First-principles data

orthorhombic Sm4RhSn4(011) in Pnma, orthorhombic by DFT-r2SCAN -> surface energy 1.02 J/m2
Zr3Fe2Ge2Si in Cmcm, (041) surface by DFT-r2SCAN (remark: perhaps lowered by a distortion) -> surface energy 1.70 J/m2
monoclinic Li2Mg2Hg3Al2S9(100) in Cm, monoclinic by r²SCAN+rVV10 -> surface energy 0.52 J/m2
spinel ZnAl2Se4(111) by DFT-r2SCAN (remark: may be polar) -> surface energy 0.93 J/m2